{"formula": "reaction Ir(cyclo[CCH2CH2CHCHCH2CH2CH])(MeCp)* → Ir(MeCp)* + cyclo[CCH2CH2CHCHCH2CH2CH]* on Ir(111) precovered with 3.7 N per nm²", "case": "1.61 nm² cell", "xc": "rev-vdW-DF2", "remark": "this method missed its lab check on clean surfaces' barriers; DFT didn't follow the whole path", "reverse activation barrier from the separately adsorbed products [eV]": 2.21}
{"formula": "SiH2I2* dissociation into SiH2I* and I* on Si-terminated TaSi2(10-12) with 9.2 preadsorbed Cl atoms per nm²", "case": "1.53 nm² cell", "xc": "r2SCAN+rVV10//rev-vdW-DF2", "remark": "the same calculation in rev-vdW-DF2 missed its lab check on clean surfaces' barriers; the surface itself rearranges; the layer rearranges into a higher form than its reference, and a lower one may exist; the layer has a lower arrangement that the search missed; the barrier may be too high, as the path starts above the reactants' lowest state; counts from the reactant's rearranged layer; the top may be too high, as its layer is in a higher form than the reactant's; may include a further rebuilding of the surface; the layer is metastable; DFT didn't follow the whole path", "reverse activation barrier from the separately adsorbed products [eV]": 1.24}
{"formula": "reaction dmap* → CH3N(CH3)CH2C(CH3)O* + H* on Al/Ni-terminated NiAl(110) precovered with 6.4 O per nm²", "case": "0.94 nm² cell, dmap: 1-dimethylamino-2-propoxide", "xc": "r2SCAN+rVV10//rev-vdW-DF2", "remark": "the same calculation in rev-vdW-DF2 missed its lab check on clean surfaces' barriers; the surface itself rearranges; the layer rearranges into a higher form than its reference, and a lower one may exist; the barrier may be too high, as the path starts above the reactants' lowest state; the search may have missed a lower arrangement of the layer", "reverse activation barrier from the separately adsorbed products [eV]": 0.83}
{"formula": "decomposition of SiH2I2* to SiH2I* + I* over silicon-terminated tetragonal MoSi2(112) with preadsorbed molybdenum (19.4 atoms/nm²)", "case": "1.24 nm² cell", "xc": "optB88-vdW//rev-vdW-DF2", "remark": "the same calculation in rev-vdW-DF2 missed its lab check on clean surfaces' barriers; the surface itself rearranges; the layer rearranges into a lower form than its reference; an adsorbed state may be short-lived; the path may rise further; only an estimate, as no saddle converged; a reactant or product has no intact minimum; further bonds break past the saddle", "reverse activation barrier from the separately adsorbed products [eV]": 3.68}
{"formula": "SiH3CH3(ads) → SiH2CH3(ads) + H(ads) on iPr-amd-precovered (1.3 nm⁻²) Ni/Si-terminated NiSi(111)", "case": "1.54 nm² cell, iPr-amd: N,N'-diisopropylacetamidinate", "xc": "optB88-vdW//rev-vdW-DF2", "remark": "the same calculation in rev-vdW-DF2 missed its lab check on clean surfaces' barriers; only an estimate, as no saddle converged", "reverse activation barrier from the separately adsorbed products [eV]": 1.29, "ETS − E(gas-phase reactant) [eV]": -0.17}
{"formula": "the reaction SiH4* → SiH3* + H* on Si-terminated NbSi2(10-12) precovered with 3.9 N(CH3)2 per nm²", "case": "1.53 nm² cell", "xc": "r2SCAN+rVV10//rev-vdW-DF2", "remark": "the same calculation in rev-vdW-DF2 missed its lab check on clean surfaces' barriers; the layer rearranges into a higher form than its reference, and a lower one may exist", "reverse activation barrier from the separately adsorbed products [eV]": 0.65, "ΔETS relative to the clean surface (gas-phase reference for both) [eV]": 0.53}
{"formula": "the reaction Al(CH3)3* → Al(CH3)2* + CH3* on Al-terminated RuAl(100) precovered with 3.1 (Cp) per nm²", "case": "1.61 nm² cell", "xc": "RPBE//rev-vdW-DF2", "remark": "an adsorbed state may be short-lived; the barrier may be far too high, as the path may not begin at the reactant's lowest pose", "reverse activation barrier from the separately adsorbed products [eV]": 2.03}
{"formula": "the reaction CH3CH2OH* → CH2CH2OH* + H* on Mo(110) precovered with 10.7 O per nm²", "case": "1.12 nm² cell", "xc": "rev-vdW-DF2", "remark": "this method missed its lab check on clean surfaces' barriers; the layer rearranges into a lower form than its reference; the layer has a lower arrangement that the search missed; the layer rearranges into a higher form than its reference, and a lower one may exist", "reverse activation barrier from the separately adsorbed products [eV]": 0.97}
{"formula": "decomposition of AlI* to Al* and I* on the (110) surface of CoAl, Al/Co-terminated and precovered with 5.5 P per nm²", "case": "0.91 nm² cell", "xc": "r2SCAN+rVV10//rev-vdW-DF2", "remark": "the same calculation in rev-vdW-DF2 missed its lab check on clean surfaces' barriers; the energy of spin polarization is rev-vdW-DF2's; the slab's lower magnetic state isn't used", "reverse activation barrier from the separately adsorbed products [eV]": 0.46}
{"formula": "the reaction HCHO* → HCO* + H* on Rh(111) precovered with 11.9 F per nm²", "case": "1.01 nm² cell", "xc": "r2SCAN+rVV10//rev-vdW-DF2", "remark": "the same calculation in rev-vdW-DF2 missed its lab check on clean surfaces' barriers; an adsorbed state may be short-lived; the barrier may be too high, as the path starts above the reactants' lowest state; only an estimate, as no saddle converged; the slab's lower magnetic state isn't used", "reverse activation barrier from the separately adsorbed products [eV]": 0.24}
{"formula": "dissociation of adsorbed SiH3Cl into SiH3* and Cl* on the Ru/Si-terminated (110) surface of CsCl-type RuSi at a F precoverage of 12.3 nm⁻²", "case": "0.97 nm² cell", "xc": "rev-vdW-DF2", "remark": "this method missed its lab check on clean surfaces' barriers; the surface itself rearranges; the layer rearranges into a lower form than its reference; the layer has a lower arrangement that the search missed; the barrier may be far too high, as the path may not begin at the reactant's lowest pose; counts from the reactant's rearranged layer; the top may be too high, as its layer is in a higher form than the reactant's; may include a further rebuilding of the surface; only an estimate, as no saddle converged", "reverse activation barrier from the separately adsorbed products [eV]": 1.15}
{"formula": "dissociation of Ru(C6H6)(chd)* into Ru(cyclo[CCHCHCHCHCH])(chd)* and H* on Ru(0001) predosed with 7.5 CO per nm²", "case": "1.59 nm² cell, chd: 1,3-cyclohexadiene", "xc": "optB88-vdW//rev-vdW-DF2", "remark": "the same calculation in rev-vdW-DF2 missed its lab check on clean surfaces' barriers; an adsorbate's ring lies on the surface, and has nearly left its metal", "reverse activation barrier from the separately adsorbed products [eV]": 2.49}